Simulation summary

[MACE-MPA-0+D3(BJ) (machine-learned potential)] Sr3AlO4H in I4/mcm, neutral vacancy on the aluminum sublattice, 36-atom cell, chemical potentials of the pure elements: E_form = 7.44 eV
[TASK] RbO2 in C2/c, (010) face, 9.0 Å slab: vacuum work function = 3.55 eV